At the r2SCAN level, B4 Ru10 Sc3 V3 (space group Amm2) shows a heat of formation of -0.6 eV per atom.
According to r2SCAN, Au4 Ba3 Mg4 (space group I-43m) has a heat of formation of -0.6 eV per atom.
According to r2SCAN+U+rVV10, dirubidium tetrachlorocobaltate (space group Pnma) has a heat of formation of -1.8 eV per atom.
At the r2SCAN level, C1 P1 Sb2 Zr4 (space group P-3m1) shows a heat of formation of -1.0 eV per atom.
According to r2SCAN+rVV10, K3 Np1 S6 Y2 (space group C2/m) has a heat of formation of -2.1 eV per atom.
According to r2SCAN+rVV10, C9H24CoNP2S (space group P-1) has a heat of formation of -0.2 eV per atom.
According to r2SCAN, AcMnPtO6 (space group P312) has a heat of formation of -2.0 eV per atom.
According to r2SCAN, As1 Cr1 Pd1 (space group P-62m) has a heat of formation of -0.3 eV per atom.
At the r2SCAN level, Au2 Sn2 Y1 (space group P2_1/m) shows a heat of formation of -0.5 eV per atom.
At the r2SCAN level, Ca2 Ge1 In2 Sr1 (space group Cmcm) shows a heat of formation of -0.6 eV per atom.
At the r2SCAN level, RbH3As4O12 (space group P1) shows a heat of formation of -1.3 eV per atom.
At the r2SCAN level, C1 Ca2 Mo2 Si2 (space group C2/m) shows a heat of formation of -0.3 eV per atom.